{"formula": "ordered Ga₀.₆Al₀.₄As", "sg": "Cm", "case": "Si at the As position (SiAs) (site 4 of 5), site fraction 1/15", "xc": "PET-OMat-S (machine-learned potential)", "energy of substitution [eV]": 1.33}
{"formula": "WMo3S3Se5", "sg": "P3m1", "case": "neutral Se-on-Mo antisite (site 1 of 3), 36-atom cell, from the pure elements", "xc": "SevenNet-0+D3(BJ) (machine-learned potential)", "remark": "doubtful", "E_f [eV]": 4.05}
{"formula": "anti-NiAs-type niobium nitride", "case": "Ta at the Nb position (TaNb), site fraction 1/18", "xc": "PBE", "energy of substitution [eV]": 0.12}
{"formula": "YAlO3", "sg": "Imma", "case": "neutral O vacancy (5-fold site), 40-atom cell, from the pure elements", "xc": "PBEsol", "E_f [eV]": 6.59}
{"formula": "ordered In₀.₅Ga₀.₅Se₀.₇₅Te₀.₂₅", "sg": "P3m1", "case": "Cd at the Ga position (CdGa) (next to 1 In and 3 Se), site fraction 1/8", "xc": "PBE0", "theoretical largest Eg near the Fermi energy [eV]": 0.724, "theoretical HOMO-LUMO energy gap ΔEHL [eV]": 0.000}
{"formula": "NiGa2S4", "sg": "P-3m1", "xc": "PBE+D2", "remark": "not the ground state", "magnetization M [Bohr magnetons per atom]": 0.29}
{"formula": "ordered In₁.₅Al₀.₅BN₃", "sg": "P31m", "xc": "PBE", "volume [Å3/atom]": 11.5}
{"formula": "InS", "sg": "P63/mmc", "case": "sheet, 3 layers", "experimental value": "bulk InS (orthorhombic, Pnnm): band gap 1.9 eV", "xc": "PBEsol+D3(BJ)", "theoretical energy band gap [eV]": 1.13}
{"formula": "gallium(III) sulfide (11-20)", "sg": "R-3", "case": "12.4 Å thick film", "xc": "RPBE+D3", "remark": "doubtful: it includes the strain energy of another functional's geometry", "E_surf [J m-2]": 0.06}
{"formula": "In₂AlAs₃ (11-20)", "sg": "P3m1", "case": "4.3 Å thick film", "xc": "LDA", "remark": "doubtful: it includes the strain energy of another functional's geometry", "E_surf [J m-2]": 0.57}
{"formula": "MgPb (001)", "sg": "C2/m", "case": "5.4 Å thick film", "xc": "RPBE", "density of states N(E) averaged over approximately EF ± 0.2 eV [states/eV per atom]": 0.580}
{"formula": "Cd₂HgSeTe₂", "sg": "P3m1", "xc": "Stillinger-Weber (force field)", "softest optical mode frequency at q = 0 (negative if unstable) [cm-1]": 40.22}